{"formula": "monoclinic C18H10Cl2As2", "sg": "P2_1/c, No. 14", "xc": "r2SCAN+D3(BJ)", "ΔH_f [eV/atom]": 0.0}
{"formula": "Au4SeS", "sg": "R-3m", "xc": "hybrid DFT (HSE06)", "remark": "doubtful: it includes the strain energy of another functional's geometry", "ΔH_f [eV/atom]": 0.3}
{"formula": "Sc2Fe17", "sg": "R-3m", "xc": "DFT (r2SCAN)", "remark": "doubtful: it includes the strain energy of another functional's geometry", "ΔH_f [eV/atom]": 0.1}
{"formula": "orthorhombic PtCu3Al", "sg": "Imm2, No. 44", "xc": "DFT (r2SCAN)", "ΔH_f [eV/atom]": -0.4}
{"formula": "monoclinic SrHOCl", "sg": "C2/m, No. 12", "xc": "PBEsol+D3(BJ)", "remark": "doubtful: it includes the strain energy of another functional's geometry", "ΔH_f [eV/atom]": -2.3}
{"formula": "orthorhombic MgHg2ZnO4", "sg": "Pmm2, No. 25", "xc": "rev-vdW-DF2", "ΔH_f [eV/atom]": -1.1}
{"formula": "cubic Co3PtAl4", "sg": "Im-3m, No. 229", "xc": "RPA@PBEsol", "remark": "doubtful: it includes the strain energy of another functional's geometry", "ΔH_f [eV/atom]": -0.6}
{"formula": "orthorhombic NbTa", "sg": "Cmmm, No. 65", "xc": "mBEEF", "ΔH_f [eV/atom]": 0.0}
{"formula": "orthorhombic RuRh4Si5", "sg": "Cmmm, No. 65", "xc": "PET-OMat-S (machine-learned potential)", "ΔH_f [eV/atom]": -0.5}
{"formula": "Ga2AlAsN2", "sg": "C2221", "xc": "rev-vdW-DF2", "ΔH_f [eV/atom]": -0.5}
{"formula": "orthorhombic Pd2Pt6In", "sg": "Imm2, No. 44", "xc": "DFT (r2SCAN)", "ΔH_f [eV/atom]": -0.2}
{"formula": "tetragonal Ir3Pd5", "sg": "P4/mmm, No. 123", "xc": "TPSS", "remark": "doubtful: it includes the strain energy of another functional's geometry", "ΔH_f [eV/atom]": 0.1}